1. Li₂ThGeSe₃S (Pm): DFT (PBEsol) (remark: doubtful: the cell and its end members may not have kept one structure) formation energy referenced to the P2/m phases of Li₂ThGeSe₄ and Li₂ThGeS₄ -7.231 meV per atom